First-principles data

Crystal, Symmetry, System, Functional, Remark, Result
FeSi-type GaPt, -, "Ga_Pt⁰, 32-atom host supercell", r2SCAN, -, electronic DOS in a window of about ±0.4 eV centered on the Fermi energy 0.188 states/eV per atom
LiPt2, Fd-3m, "Cd substituting for Li, 1 in 8", PBE, -, electronic DOS in a window of about ±0.4 eV centered on the Fermi energy 0.391 states/eV per atom
TaSe₂ (tantalum(IV) selenide), -, nanosheet, PBE, -, electronic DOS in a window of about ±0.4 eV centered on the Fermi energy 0.506 states/eV per atom
Al₂CaSi₂, P3̄m1, "Ge_Si, 1 of 12 replaced", PBEsol, -, electronic DOS in a window of about ±0.4 eV centered on the Fermi energy 0.149 states/eV per atom
PdAu, R-3m, "neutral O interstitial, under +0.8% of biaxial strain in the (0001) plane ({111} on the underlying cubic axes), 32-atom cell", r2SCAN, -, electronic DOS in a window of about ±0.4 eV centered on the Fermi energy 0.556 states/eV per atom
SnRhLa, P6̄2m, -, PBE, -, electronic DOS in a window of about ±0.4 eV centered on the Fermi energy 0.641 states/eV per atom
PtSTe, P3m1, -, r2SCAN+rVV10, -, electronic DOS in a window of about ±0.4 eV centered on the Fermi energy 0.236 states/eV per atom
NbSiC₂, R3m, "B_Si, 1 of 7 replaced", PBEsol, -, electronic DOS in a window of about ±0.4 eV centered on the Fermi energy 0.383 states/eV per atom
Sc₆B₂TlSn, Fm3̄m, -, PBE, -, electronic DOS in a window of about ±0.4 eV centered on the Fermi energy 0.522 states/eV per atom
CSi₅, C2/m, "B_Si (site 1 of 3), doped with 10% boron", PBEsol, -, electronic DOS in a window of about ±0.4 eV centered on the Fermi energy 0.148 states/eV per atom
RuMo, P6̄m2, "Va_Ru⁰, 36-atom host supercell", PBE, -, electronic DOS in a window of about ±0.4 eV centered on the Fermi energy 0.965 states/eV per atom
PtAs₂ (platinum diarsenide), P3̄m1, "As_Pt⁰, 27-atom host supercell", PBE, -, electronic DOS in a window of about ±0.4 eV centered on the Fermi energy 0.446 states/eV per atom
MoZr₄C₅, R3̄m, -, r2SCAN, -, electronic DOS in a window of about ±0.4 eV centered on the Fermi energy 0.227 states/eV per atom
MoNbSSe₃, P3m1, "In_Mo (next to 6 Se), 1 of 6 replaced", optB88-vdW, -, electronic DOS in a window of about ±0.4 eV centered on the Fermi energy 0.576 states/eV per atom
ZrCl (zirconium(I) chloride), -, nanosheet, r2SCAN, doubtful, electronic DOS in a window of about ±0.4 eV centered on the Fermi energy 0.209 states/eV per atom
HfW2NbO8, P2/m, "neutral W vacancy, 24-atom cell", PBE, -, electronic DOS in a window of about ±0.4 eV centered on the Fermi energy 0.317 states/eV per atom
MnCuSb, I4̄m2, "Va_Mn⁰, 24-atom host supercell", PBEsol, -, electronic DOS in a window of about ±0.4 eV centered on the Fermi energy 0.361 states/eV per atom; spin polarization P close to the Fermi level -0.77 %; M_tot per cell 4.269 μB; largest on-site spin moment 3.768 μB
Mo4SSeTe6, -, sheet, PBE, -, electronic DOS in a window of about ±0.4 eV centered on the Fermi energy 0.350 states/eV per atom
Cu₄CsAs₃, P4/mmm, "Sn_As (8-fold site), 1 of 12 replaced", BLYP, -, electronic DOS in a window of about ±0.4 eV centered on the Fermi energy 0.464 states/eV per atom
WGeSi, I4mm, "neutral Si vacancy, 27-atom cell", PBE, -, electronic DOS in a window of about ±0.4 eV centered on the Fermi energy 0.348 states/eV per atom
Bi₃La₄, I4̄3d, -, r2SCAN, doubtful, electronic DOS in a window of about ±0.4 eV centered on the Fermi energy 0.981 states/eV per atom
Nb₃CN₂, P6̄m2, "N_C⁰, 24-atom host supercell", LDA, -, electronic DOS in a window of about ±0.4 eV centered on the Fermi energy 0.374 states/eV per atom
C14 Os₂Sc, -, "Hf_Sc, 1 of 12 replaced", optB86b-vdW, -, electronic DOS in a window of about ±0.4 eV centered on the Fermi energy 0.912 states/eV per atom
Al₂RhRu₃Ti₂, P4/mmm, "Pd_Rh, 1 of 4 replaced", PBEsol, -, electronic DOS in a window of about ±0.4 eV centered on the Fermi energy 0.456 states/eV per atom